{"compound": "amorphous gallium-zinc oxide (5:1 Ga:Zn)", "system": "Ga atom (bonded to 5 O; 3.43 Å from the defect) at interstitial H (charge +1; as a hydroxyl; nearest metals Ga at 2.3 Å, Ga at 2.8 Å, Ga at 2.9 Å, Zn at 2.9 Å and Ga at 3.1 Å)", "method": "r²SCAN", "remark": "not checked against measurements; a learned potential made the glass; without the cell's charged background, about 0.2 eV higher per unit of positive charge; with the core hole its sign may differ", "initial-state contribution to the Ga 1s binding energy shift from the average over Ga atoms in the defect-free film [eV]": 0.46, "Ga 1s binding energy shift without final-state effects, relative to the same atom in the absence of the defect [eV]": 0.03}